compound & space group & system & functional & density of states N(E) averaged over approximately EF ± 0.2 eV [states/eV per atom] \\
\hline
lithium-intercalated graphite (LiC6) & - & (10-10) face, 11.2 Å thick & WC & 0.281 \\
orthorhombic nickel monogermanide(001) surface & No. 62 & 11.7 Å thick & DFT-LDA & 0.482 \\